{"formula": "bare Si(100), with buckled dimers (p(2×2))", "case": "surface Si atom (bonded to 3 Si, and to N of the adsorbate; 0.4 Å below the adsorbate-free surface's top heavy atom) beside intact adsorbed pyridine, coverage 0.85 per nm²", "xc": "PBEsol ΔSCF on r2SCAN+rVV10 geometries", "Si 2p3/2 core ionization energy (relative to the vacuum level of the surface with no adsorbate, calibrated using one experimental peak) [eV]": 104.98, "binding energy offset of the silicon 2p3/2 photoemission peak from the substrate's own peak [eV]": 0.64}